Computed values

G0W0@ωB97X-D3(BJ)//ωB97X-D3(BJ) predicts that gaseous Hf(MeCp)2 (name: bis(methylcyclopentadienyl)hafnium) (remark: not checked against measurements; a ground state's spin is unsure) has a negative of the energy of occupied level 7 relative to vacuum, counted from the highest, degenerate levels grouped of 12.3 eV, a negative of the energy of occupied level 8 relative to vacuum, counted from the highest, degenerate levels grouped of 12.3 eV, a negative of the energy of occupied level 9 relative to vacuum, counted from the highest, degenerate levels grouped of 12.7 eV, a negative of the energy of occupied level 10 relative to vacuum, counted from the highest, degenerate levels grouped of 13.3 eV, a negative of the energy of occupied level 11 relative to vacuum, counted from the highest, degenerate levels grouped of 13.5 eV and a negative of the energy of occupied level 12 relative to vacuum, counted from the highest, degenerate levels grouped of 13.5 eV. G0W0@ωB97X-D3(BJ)//ωB97X-D3(BJ) predicts that gaseous ZrCp(NH2)2 (name: diamido(cyclopentadienyl)zirconium) (remark: not checked against measurements) has a negative of the energy of occupied level 7 relative to vacuum, counted from the highest, degenerate levels grouped of 13.4 eV, a negative of the energy of occupied level 8 relative to vacuum, counted from the highest, degenerate levels grouped of 13.8 eV, a negative of the energy of occupied level 9 relative to vacuum, counted from the highest, degenerate levels grouped of 15.6 eV, a negative of the energy of occupied level 10 relative to vacuum, counted from the highest, degenerate levels grouped of 17.5 eV, a negative of the energy of occupied level 11 relative to vacuum, counted from the highest, degenerate levels grouped of 18.0 eV and a negative of the energy of occupied level 12 relative to vacuum, counted from the highest, degenerate levels grouped of 22.5 eV. G0W0@ωB97X-D3(BJ)//ωB97X-D3(BJ) gives gaseous HfPhCl3 (name: trichloro(phenyl)hafnium) (remark: not checked against measurements) a negative of the energy of occupied level 7 relative to vacuum, counted from the highest, degenerate levels grouped of 12.9 eV, a negative of the energy of occupied level 8 relative to vacuum, counted from the highest, degenerate levels grouped of 13.2 eV, a negative of the energy of occupied level 9 relative to vacuum, counted from the highest, degenerate levels grouped of 13.6 eV, a negative of the energy of occupied level 10 relative to vacuum, counted from the highest, degenerate levels grouped of 14.0 eV, a negative of the energy of occupied level 11 relative to vacuum, counted from the highest, degenerate levels grouped of 14.8 eV and a negative of the energy of occupied level 12 relative to vacuum, counted from the highest, degenerate levels grouped of 15.2 eV. G0W0@ωB97X-D3(BJ)//ωB97X-D3(BJ) predicts that gaseous Rh(thd)(CO) (name: carbonyl(2,2,6,6-tetramethyl-3,5-heptanedionato)rhodium) (remark: not checked against measurements) has a negative of the energy of occupied level 7 relative to vacuum, counted from the highest, degenerate levels grouped of 11.1 eV, a negative of the energy of occupied level 8 relative to vacuum, counted from the highest, degenerate levels grouped of 11.9 eV, a negative of the energy of occupied level 9 relative to vacuum, counted from the highest, degenerate levels grouped of 12.8 eV, a negative of the energy of occupied level 10 relative to vacuum, counted from the highest, degenerate levels grouped of 13.1 eV, a negative of the energy of occupied level 11 relative to vacuum, counted from the highest, degenerate levels grouped of 13.2 eV and a negative of the energy of occupied level 12 relative to vacuum, counted from the highest, degenerate levels grouped of 13.7 eV.